| Formula | System | Method | Remark | log10 of the site-normalized backward rate constant in s⁻¹ at unit coverages, 300 °C |
|---|---|---|---|---|
| Ru(PF3)* dissociation into Ru* and PF3* on O-precovered Ru(0001) (9.8 O/nm²) | 1.02 nm² cell | harmonic transition-state theory on rev-vdW-DF2 | this method missed its lab check on clean surfaces' barriers; the layer rearranges into a higher form than its reference, and a lower one may exist; the barrier may be too high, as the path starts above the reactants' lowest state; the saddle has no imaginary mode on a rigid slab | 2.8 |
| the reaction NH3* → NH2* + H* on Mo(321) precovered with 9.0 C per nm² | 1.11 nm² cell | harmonic transition-state theory on r²SCAN+rVV10//rev-vdW-DF2 | the same calculation in rev-vdW-DF2 missed its lab check on clean surfaces' barriers; the surface itself rearranges; the layer rearranges into a higher form than its reference, and a lower one may exist; the search may have missed a lower arrangement of the layer; may include a further rebuilding of the surface | -1.5 |
| I loss from MoO2I* to give MoO2* and I* on the Si-terminated (10-11) facet of hexagonal-phase MoSi2 | - | harmonic transition-state theory on optB88-vdW//rev-vdW-DF2 | the same calculation in rev-vdW-DF2 missed its lab check on barriers; the surface itself rearranges; the barrier may be too low, as DFT didn't follow the whole path | 4.4 |
| Ti(CH3)Cl3* + SiCl3* → Ti(CH3)Cl2* + SiCl4* on C54-TiSi2(111) (Si termination) | - | harmonic transition-state theory on rev-vdW-DF2 | this method missed its lab check on barriers; a pose that displaces a surface atom is lower; only an estimate, as no saddle converged | 9.0 |
| surface reaction hfac(ads) + CH3CH2OH(ads) → Hhfac(ads) + CH3CH2O(ads) on Rh(111) | Hhfac: hexafluoroacetylacetone (enol), hfac: hexafluoroacetylacetonate | harmonic transition-state theory on r²SCAN+rVV10//rev-vdW-DF2 | the same calculation in rev-vdW-DF2 missed its lab check on barriers; the slab's lower magnetic state isn't used | 10.2 |
| CH3NC(CH3)N(ads) → CH3NC(CH2)N(ads) + H(ads) on Al-terminated RuAl(100) | - | harmonic transition-state theory on r²SCAN+rVV10//rev-vdW-DF2 | the same calculation in rev-vdW-DF2 missed its lab check on barriers | 2.6 |